When a neutral cadmium vacancy (VCd) (next to 2 S and 2 Se) in orthorhombic Cd₂Zn₄S₃Se₃ (Pmm2) (24-atom cell, μ_i = μ_i(pure element)) is calculated with optB86b-vdW (remark: doubtful: it includes the strain energy of another functional's geometry), the E_f is 3.25 eV.
We ran vdW-DF-cx on the trigonal RbMnVBr₆(112̄0) surface (P312) (t_film = 6.7 Å) and found that its magnetic moment is 0.78 μB/atom.
When monoclinic MoNiB₂ (P2₁/m) is calculated with OFR2, the density of electronic states g(E) within roughly 0.2 eV on either side of the Fermi level is 0.260 states/eV per atom.
When Sr4Cu4SOSe2F4 (I4mm) is calculated with AM05 (remark: doubtful), the directional harmonic mean hole mass ⟨1/m_h*⟩⁻¹ is 0.848 mₑ.